Simulation summary

## clean Ge(001) 2×1, reaction AsH3(g) → AsH2* + H* (dissociative adsorption; AsH2 goes to the Ga atom and H to the Ge atom) at the two atoms of one dimer (bare Ge and bare Ga), in-plane supercell area 2.56 nm²
r²SCAN+rVV10 results
d_As-Ga (new bond, final state): 2.43 Å
d_H-Ge (new bond, final state): 1.54 Å

## clean GaAs(001)-c(4×4)α, reaction AsH3(g) → AsH2* + H* (dissociative adsorption; AsH2 goes to the Ga atom and H to the As atom) at the two atoms of one dimer (bare Ga and bare As), the dimer is the middle one of its block, 1.28 nm² cell
r²SCAN+rVV10 results
d_As-Ga (new bond, final state): 2.42 Å
d_H-As (new bond, final state): 1.51 Å